Computed values

## amorphous SiO2 with 4.1 OH per nm², C atom (in C3H10N, which has no bond to the surface; bonded to 2 H, N and C) of reacted HNEtMe (turned into C3H10N (with H from the slab, with no bond to the surface)), coverage 0.69 per nm²
HSE06 ΔSCF on r²SCAN+rVV10 geometries results
remark: not checked against measurements; one small patch, and a learned potential made the glass; the surface is metastable, as it has a lower form; other products may be lower
core-level C 1s binding-energy shift (relative to C bonded to 2 H, N and C in gaseous HNEtMe): 0.80 eV